| formula | symmetry | case | measured | method | remark | result |
|---|---|---|---|---|---|---|
| (331) cubic Pt surface | Fm-3m | stepped surface with (111) terraces, unreconstructed | work function = 5.12 eV (single crystal, (331) face, field emission) | RPBE on rescaled PBEsol geometries | not checked against measurements | work function φ 5.2 eV |
| surface step CHCHCCHCCH* + O* → CHCCHCCHC* + OH* on the (100) face of rhodium | - | - | - | rev-vdW-DF2 | not checked against measurements | reaction energy for separately adsorbed reactants and products 0.00 eV |
| surface reaction HCOOH* → HCO* + OH* on Ru(10-15) precovered with 1.8 (EtCp)/nm² | - | in-plane cell area 1.69 nm² | - | rev-vdW-DF2 | - | breaking C-O bond distance at the TS 2.00 angstrom; ν‡ (magnitude of the imaginary frequency, fixed slab) 222 cm⁻¹; q$_{Bader}$(ads) at the TS -0.77 e; ZPVE correction to the forward barrier height -0.06 eV |
| monoclinic HfO$_2$ | - | pair made of Mg substituting for Hf and Y substituting for Hf (MgHf–YHf), charge 0, spin 1/2, about C1 symmetry, nucleus: O with 3 Hf at 2.05 to 2.14 Å, 3.28 Å from the atom with the most spin | - | r²SCAN on HSE06 geometries | - | C$_Q$(¹⁷O) 0.99 MHz; site spin magnetisation (Voronoi-cell integration) 0.101 electrons |
| Si$_2$H$_6$ adsorbed on Si-terminated IrSi(011) (axes b < a < c) precovered with 5.1 F per nm² | - | in-plane cell area 1.57 nm² | - | RPBE//rev-vdW-DF2 | the same calculation in rev-vdW-DF2 missed its lab check on clean surfaces; an adsorbed state may be short-lived; it may split as it lands | adsorption energy E$_{ads}$ (negative = bound) 0.27 eV |
| the reaction Ni(EtCp)2(g) + 11/2 [AlH(CH3)2]2(g) → NiAl3(s) + 2 Al(EtCp)(CH3)2(g) + 6 Al(CH3)3(g) + 11/2 H2(g) | - | - | - | r²SCAN+rVV10//rev-vdW-DF2 | this method missed its lab check, putting depositions too far uphill | reaction energy (electronic) 1.30 eV; ΔG$_{rxn}$ (200 °C, each gas at 1 bar) -3.70 eV; ΔG$_{rxn}$ (300 °C, each gas at 1 bar) -4.66 eV; ΔG$_{rxn}$ (400 °C, each gas at 1 bar) -5.62 eV |
| wurtzite GaN | P63mc | Mg on Ga's site next to a vacancy of N, net spin 1 μB at charge +1 and 0 μB at charge 0 | - | HISS | one charge is never the lowest (negative U); from an extrapolated curve; such barriers missed their lab check, and real ones can be far lower | hole capture barrier E$_b$ (classical, CCD, initial charge state q = 0) 0.02 eV |
| reaction in water in which the HO$_2$⁻ anion oxidizes the Ge–H bond of the Ge cluster model GeH(GeH$_3$)(OH)-H | - | 3 additional H2O treated explicitly, etchant at 1 mol dm⁻³, oxidation in one elementary step as an alternative to the lowest route found | - | ωB97M-V/SMD//B3LYP-D4 | this method missed its lab check; probably too high, as this functional overestimates saddles with a long O-O bond; ωB97M-V's barriers for Ge and SiGe are far above those from measured etch rates | Gibbs free energy barrier at 25 °C (largest rise from the reactants or any preceding minimum) 112.8 kJ mol⁻¹ |
| Cu | Fm-3m | cleavage through a sheet of interstitial He in the (100) plane, 3.92 He per nm² or 1 per 4 primitive cells of the plane, neutral cell, cut between atomic planes 1.79 Å apart | - | DFT (r2SCAN) | - | rigid decohesion energy at an opening of 0.25 Å 0.147 J/m²; rigid decohesion energy at an opening of 0.45 Å 0.377 J/m²; rigid decohesion energy at an opening of 0.56 Å 0.517 J/m²; rigid decohesion energy at an opening of 0.65 Å 0.633 J/m²; rigid decohesion energy at an opening of 0.9 Å 0.935 J/m²; rigid decohesion energy at an opening of 1.4 Å 1.401 J/m² |
| the gas-phase dissociative ionization e⁻ + Ni(vtms)(CO)3 → Ni(vtms)(CO)2⁺ + CO + 2 e⁻ | - | vtms: vinyltrimethylsilane | - | B2GP-PLYP-D3(BJ)//ωB97X-D3(BJ) | not checked against measurements; the double hybrid and the other functionals disagree | thermochemical reaction threshold ΔE(0 K) 10.18 eV |
| α-Al$_2$O$_3$ (0001) (hydroxylated, bridging OH: 15.3 nm⁻²) | - | C atom (in a molecule with no bond to the surface; bonded to 2 H, N and C) of intact adsorbed BuNH2, at a coverage of 0.73/nm² | - | r²SCAN ΔSCF on r²SCAN+rVV10 geometries | - | C 1s BE (vs. E$_{vac}$ of the adsorbate-free surface, one-point calibration to experiment) 290.38 eV |
| In-Ga-Zn oxide (amorphous, 1:1:4 metal atomic ratio) | - | O atom (neighbours Ga at 1.82 Å (which has 3 O), Zn at 1.93 Å (5 O), Zn at 1.94 Å (4 O); 2.26 Å from the defect) at an O vacancy holding one H (charge 0; as H on metal; the missing O was bonded to 2 Ga and 2 Zn; nearest metals Ga at 1.8 Å, Zn at 1.8 Å, Zn at 2.5 Å, Ga at 2.6 Å and Zn at 3.3 Å) | - | LAK on r²SCAN geometries | a learned potential made the glass; it may ionize in a larger cell; this form is never the stable one in HSE06 | local s spin magnetization inside the PAW sphere 0.004 electrons; p contribution to the atom's net spin in its projector augmented-wave (PAW) sphere 0.080 electrons |
| amorphous indium-gallium oxide (1:2 In:Ga) | - | O vacancy with one H 2.4 Å away (charge 0; as H on metal; the missing O was bonded to 2 In and 1 Ga; the metals nearest to the vacant site are Ga at 1.7 Å, In at 2.0 Å, In at 2.6 Å, In at 3.1 Å and Ga at 3.5 Å) | - | DFT (r2SCAN) | not checked against measurements; a learned potential made the glass; this form is never the stable one in HSE06 | standard deviation of the complete electron paramagnetic resonance line shape from hyperfine coupling to indium, gallium and hydrogen nuclei 133.0 mT; rms EPR linewidth ΔB$_{rms}$ (whole pattern, In, Ga and H hyperfine structure, top-contributing nucleus left out) 20.0 mT; spin PR (fraction of the ~180-atom supercell) 0.026 |
| amorphous In-Ga-Zn oxide (In:Ga:Zn = 5:1:3) | - | Zn atom (bonded to 5 O at 2.00 to 2.48 Å), defect-free, quenched sample 6 | - | LAK on r²SCAN geometries | such values missed their lab check; a learned potential made the glass | QCC C_Q for Zn-67 9.9 MHz |
| monoclinic ZrO$_2$ | P2$_1$/c | Hg substituting for Zr (HgZr), charge -1, spin 1/2, about C1 symmetry, nucleus: Zr with 7 O at 2.06 to 2.29 Å, 2.11 Å from the atom with the most spin | - | PBEsol on HSE06 geometries | this charge is never the stable one | e²qQ/h (⁹¹Zr) -24.1 MHz; site spin magnetisation (Voronoi-cell integration) -0.001 electrons |
| reaction Ni(iPr-dad)2* → Ni(CH3CH(CH3)NCHCHNC(CH3)CH3)(iPr-dad)* + H* on Ni/Si-terminated NiSi(111) precovered with 3.9 I per nm² | - | 1.54 nm² cell, iPr-dad: 1,4-diisopropyl-1,4-diazabutadiene | - | r²SCAN+rVV10//rev-vdW-DF2 | the same calculation in rev-vdW-DF2 missed its lab check on clean surfaces' barriers; any barrier to entering the layer is left out | E$_{TS}$ relative to the gas-phase reactant -0.90 eV |
| F on O's site in amorphous Ga-Zn oxide (Ga:Zn = 5:1) | - | at an O site originally bonded to Ga at 1.81 Å, Ga at 1.92 Å, Zn at 2.02 Å | - | hybrid DFT (HSE06) | a learned potential made the glass; not checked against measurements; one site in one model | Fermi level, counted upwards from the conduction band minimum, at which the ion takes two electrons and parts into a neutral O vacancy and a distant ion (charge +1) 0.10 eV |
| beta-Si$_3$N$_4$ | - | pair made of B substituting for Si and a N-site vacancy (BSi–VN), N sublattice position coordinated by 3 Si atoms, mean separation 1.73 Å, total spin magnetization 1 μB (charge state -1), 0 μB (charge state -2) | - | DD-r²SCAN | one charge is never the lowest (negative U); the pair isn't bound at some charges; one vibration describes it poorly; such barriers missed their lab check, and real ones can be far lower | E$_b$,n (classical, CC diagram, q = -1 before capture) 0.04 eV; activation barrier for capture of an electron at charge -1, Marcus model 0.01 eV; activation barrier for capture of a hole at charge -2, Marcus model 1.28 eV |
| F diffusion along the coincidence interface of Rh(111) with bcc Ta(110) | - | matched at 6:5 surface cells, rotated by 19.5°, Ta strained by -0.4% and -2.4% | - | RPBE | the same calculation in r2SCAN missed its lab check; an idealized interface; metastable, as the host can rebuild around the defect | migration barrier of the F_Rh–V_Rh complex in the [1-21] direction 1.29 eV |
| amorphous indium-gallium oxide (3:1 In:Ga) | - | In atom (bonded to 4 O; 3.96 Å from the defect) at an O vacancy with one H 3.2 Å away (charge -1; as H on metal; the missing O was bonded to 4 In; the metals nearest to the vacant site are In at 1.8 Å, In at 1.8 Å, In at 2.4 Å, In at 3.8 Å and In at 3.8 Å) | - | DFT (r2SCAN) | not checked against measurements; a learned potential made the glass; metals trap two of the electrons, and in HSE06 such forms are almost never as stable as charge +1; without the cell's charged background, about 0.2 eV higher per unit of positive charge; with the core hole its sign may differ | ΔE$_B$(In 1s, initial state) with respect to the pristine-film In average -0.05 eV; In 1s BE shift (initial state only, same atom, defective minus pristine) -0.29 eV |
| hexagonal 2H-MoSe$_2$ (P63/mmc) with Mo sites 4.17% occupied by Mn (6.7×10²⁰ dopants/cm³) | - | bulk layered crystal, periodic neutral dopants, undoped r2SCAN+rVV10 lattice, site symmetry mm2, no SOC | - | LAK on r²SCAN+rVV10 geometries | not checked against measurements; another form is close in energy, and other methods may prefer it | energy of the conduction-band valley at fractional position 0.25 along the K→H line relative to the conduction-band minimum, undoped host 0.172 eV; doping-induced change in the energy of the electron valley at 0.25 along the K→H line above the conduction band edge 0.044 eV; energy separation of the K valence valley below the VBM in the pristine host 0.313 eV |
| Si(100)-(2×1) slab fully Cl-capped at the dimers, one Cl per dimer atom | - | etch step (*Si)2(*SiCl)SiCl + Br(g) → Si-Br-Si, with the radical bridging the two atoms whose bond has parted (Br• breaking the Si-Si dimer bond), surface area of 1.18 nm² per cell | - | HSE06-D3(BJ)//r²SCAN+rVV10 with a ωB97M-V cluster correction | r2SCAN+rVV10 missed its lab check on barriers; a barrierless path may exist; other bonds change too; semilocal DFT tends to lower or remove radicals' barriers; the path was followed in a higher electronic state; the saddle covers only part of the step; without the halogen atom's spin-orbit coupling | saddle-point energy relative to the separated reactants 0.07 eV |
| 4H-SiC | - | pair made of Al substituting for Si and a C self-interstitial (Al$_\text{Si}$–C$_\text{i}$), 4H polytype, charge -1, on the Si site with 4 C at 1.88 to 1.89 Å and the C site with 4 Si at 1.88 to 1.90 Å, atom: Si with 5 C at 1.85 to 1.93 Å, 1.9 Å from the defect | - | r²SCAN ΔSCF | such values missed their lab check; the frozen core may make Si's shifts 10 to 20% too large | Si 2p binding energy shift with respect to the corresponding site in the pristine bulk -0.60 eV; Si 2p binding energy minus its site-averaged value in the defect-free lattice -0.58 eV; initial-state Si 2p binding-energy shift with respect to the corresponding site in the pristine crystal -0.54 eV; ΔE$_B$(Si 2p) due to final-state effects (vs. the same site in the pristine host) -0.06 eV |
| HfZrO4 | Pc | C on O's site next to Sc on Hf's site, an ordered alloy, in its lowest form at each charge | - | DD-r²SCAN | the pair may not be bound; not checked against measurements | lowest eigenvalue of the elastic dipole tensor in charge state -3, with the Fermi level at the VBM (positive for lattice expansion) 6.6 eV; elastic dipole tensor, middle principal component, q = -3, E$_F$ at VBM, positive if the defect expands the lattice 20.5 eV; most positive principal value of the elastic dipole tensor for charge state -3, Fermi level pinned at the VBM (positive for an expansive defect) 21.4 eV |